We ran DFT-r2SCAN on HfFe (Pm-3m) and found that its N(EF) is 0.34 per eV per atom. We ran DFT-r2SCAN on Sr2SnN2 (Cmce) and found that its N(EF) is 0.048 per eV per atom. When V4Mo5 (C2/m) is calculated with DFT-r2SCAN, the N(EF) is 0.57 per eV per atom. When Sm-type thulium is calculated with DFT-r2SCAN, the N(EF) is 0.69 per eV per atom. When K2TlCeSe4 (P2/m) is calculated with r2SCAN+rVV10, the N(EF) is 0.77 per eV per atom. When La4Se3S (Cmmm) is calculated with r2SCAN+rVV10, the N(EF) is 0.54 per eV per atom. When Co3Al9Si (P63/mmc) is calculated with DFT-r2SCAN, the N(EF) is 0.24 per eV per atom. We ran DFT-r2SCAN on Ba8PdAu2P (P2/m) and found that its N(EF) is 0.71 per eV per atom. We ran DFT-r2SCAN on La2Ni3AgGa4 (P-4m2) and found that its N(EF) is 0.73 per eV per atom. We ran DFT-r2SCAN on MgNi4B4 (P4_2/n) and found that its N(EF) is 0.47 per eV per atom. We ran DFT-r2SCAN on CeCoGe2 (Cmcm) and found that its N(EF) is 0.83 per eV per atom. We ran DFT-r2SCAN on YMnC2 (P6_3/mmc) and found that its N(EF) is 0.26 per eV per atom.